When a Ga(Ir) center in IrAl3 (P63/mmc) (Ga doping level: 25%) is calculated with GGA-PBEsol, the density of states within about 0.4 eV of the Fermi level is 0.346 states/eV per atom.

When Cd3Zn2SeTe4 (R3m) is calculated with GGA-PBEsol, the elastic Debye temperature is 186.2 K.

We ran HSE03 on a freestanding sheet of Ag2CdP2S6 (C2/c) (2 monolayers) and found that its electron affinity is 3.81 eV.

We ran HSE06 on Ti3Ni4Si4 (C2/m) and found that its calculated gap between filled and empty levels is 0.000 eV.